DFT results

gas-phase dissociative ionization e⁻ + ZnCpEt → ZnEt + Cp⁺ + 2 e⁻ / r²SCAN-D4//ωB97X-D3(BJ) (remark: not checked against measurements) / thermochemical threshold energy at 0 K 11.08 eV
amorphous SiO2 with 4.1 OH per nm², reaction [C6H4N3]* + RuO4 → [C6H4N3]O2RuO2* at a full inhibitor layer of benzotriazole (bound by benzotriazole + OH* → C6H4N3* + H2O; 2.1 per nm²), 1.45 nm² cell / rev-vdW-DF2//r²SCAN+rVV10 (remark: not checked against measurements; one patch of a glass that a learned potential made; the slab has a lower form) / transition-state energy (relative to the separated reactants) 0.12 eV / activation barrier (from the adsorbed state) 0.63 eV / reaction energy (from the separated reactants to the adsorbed products) -0.70 eV
Rh thermal ALD process Rh(CH2CHCH2)3/O3/H2 on Rh(111), doses: 10 Pa for 2 s then 100 Pa for 10 s then 100 Pa for 10 s, with 5 s purges / a mean-field microkinetic model on optB88-vdW//rev-vdW-DF2 (worse than guessing on published processes) (remark: this model missed its lab check; depends on steps whose barriers are unknown; the model has no sink for the precursor's carbon, so any that stays limits growth) / lowest temperature of the ALD window (scanned from 50 to 400 °C) 100 °C
H2 adsorbed on Pt(111) / RPBE//rev-vdW-DF2 (remark: the same calculation in rev-vdW-DF2 missed its lab check) / adsorption energy (negative if bound) 0.04 eV
Si dangling bond (backed by two N and one O) with added OH near the interface of Si4O5N2 on Si(001), 1.9 Å from interface 1 on the amorphous Si4O5N2 side / r2SCAN (remark: one site in one model; this method missed its lab check) / O-H bond length (charge state 0) 0.960 Å / harmonic O-H stretch wavenumber (charge state 0) 3846 cm-1 / anharmonic O-H stretch wavenumber (charge state 0) 3680 cm-1 / harmonic O-D stretch wavenumber (charge state 0) 2800 cm-1 / anharmonic O-D stretch wavenumber (charge state 0) 2711 cm-1
GeSi3 (P-4m2), tantalum interstitial (Ta_i), chemically ordered alloy / r²SCAN with HSE06 band edges (remark: a lower state may be missing; spin-orbit coupling matters here, and is left out; less sure for a partly filled d or f shell; this method missed its lab check) / transition level above valence band (+1/0) 0.51 eV / transition level below conduction band (+1/0) 0.42 eV
4H-SiC, pair made of carbon-site boron and the hydrogen interstitial (B_C–H_i), 4H polytype, charge 0, Cs symmetry, local vibrational mode: the highest of 2, mainly a stretch of B-H / r2SCAN / isotope shift of the harmonic wavenumber (D in place of the defect's H) -680.3 cm-1 / harmonic H/D wavenumber ratio (D in place of the defect's H) 1.358 / isotope shift of the harmonic wavenumber (¹⁰B in place of ¹¹B at the defect's B) 10.1 cm-1
amorphous Ga-Zn oxide (Ga:Zn = 5:1), Ga atom (neighbours O at 1.88, 1.88, 1.90 and 2.28 Å; H at 1.61 Å; nearest metal Ga at 2.97 Å; 1.61 Å from the defect) at an O vacancy holding one H (charge +1; as H on metal; the missing O was bonded to 3 Ga; nearest metals Ga at 1.8 Å, Ga at 2.2 Å, Ga at 2.4 Å, Ga at 3.3 Å and Ga at 3.5 Å) / LAK on r²SCAN geometries (remark: such values missed their lab check; a learned potential made the glass) / quadrupole coupling C_Q of ⁷¹Ga -12.8 MHz / field-gradient asymmetry η 0.53
trigonal YOF, yttrium-site ruthenium (RuY) / r2SCAN / distance from the Ru atom to its nearest neighbour, O (charge +3) 1.77 Å / displacement of the Ru atom from the lattice site (charge +3) 0.27 Å / distance from the Ru atom to its nearest neighbour, O (charge +2) 1.79 Å / displacement of the Ru atom from the lattice site (charge +2) 0.27 Å / distance from the Ru atom to its nearest neighbour, O (charge +1) 1.90 Å / displacement of the Ru atom from the lattice site (charge +1) 0.24 Å
gaseous Sn(O2CH), name: (formato)tin / ωB97M-V//ωB97X-D3(BJ) (remark: not checked against measurements; spin-contaminated) / vertical electron affinity 0.50 eV
phosphosilicate glass with one P to eight Si (modelled as Si32P4O74), reaction P=O + NH3 → P(NH2)-OH of one molecule with one P=O bond, at one 1.45 Å bond picked for a low transition state, with the attacked P bonded to 4 O, and the double bond's O to 1 P / rev-vdW-DF2 on r²SCAN+rVV10 geometries (remark: the same calculation in r2SCAN+rVV10 missed its lab check on reaction energies; the glass is a bond-switching model) / reaction energy (from the free gas and the empty glass, negative if favourable) 0.42 eV
Pca2_1 HfO2 (101) slab in vacuum (10 cation layers), polar axis ∥ c, adsorbate-free / r²SCAN+rVV10 (remark: not checked against measurements; includes the effect of the field from its faces' net charge; it may have no barrier to the lower form; only metastable) / excess energy per surface area (mean of both faces, relative to the crystal) 2.465 J/m² / energy relative to the bulk monoclinic (P21/c) phase 604.7 meV per cation / energy above the lowest structure found for this film 11 meV per cation
dissociation of SiHBr* into SiBr* and H* on the Si-terminated TiSi(210) surface (lattice parameters b < c < a) / optB88-vdW//rev-vdW-DF2 (remark: the same calculation in rev-vdW-DF2 missed its lab check) / activation barrier from the adsorbed reactant 0.48 eV
melt-quenched amorphous InGaZnO4 (quench rate 270 K/ps), O atom (bonded to 1 In, 1 Ga and 2 Zn; 3.62 Å from the defect) at interstitial H (charge +1; as a hydroxyl; nearest metals Zn at 2.3 Å, In at 2.6 Å, Ga at 2.6 Å, Zn at 2.7 Å and In at 3.0 Å) / HSE06 on r²SCAN geometries (remark: such values missed their lab check; a learned potential made the glass) / quadrupole coupling C_Q of ¹⁷O 2.99 MHz
Si2N2O on a Si(001) substrate, Si dangling bond (backed by three Si, a centre of the Pb family) near the interface, 0.8 Å into the Si from interface 1, total charge +1, reaction: among the atoms of Si-H + H in a bond of the channel, a step that breaks Si-H and forms Si-Si and H-H / HISS (remark: one path at one site in one model; a more direct path may be much lower; the H2 is bound to the site; the same calculation in HSE06 missed its lab check) / forward barrier 1.31 eV / reverse barrier 0.62 eV
CH2C(CH)CH2 adsorbed on Al-terminated RuAl(100) / r²SCAN+rVV10//rev-vdW-DF2 (remark: the same calculation in rev-vdW-DF2 missed its lab check) / formation energy (against CH4(g) and H2(g)) 4.19 eV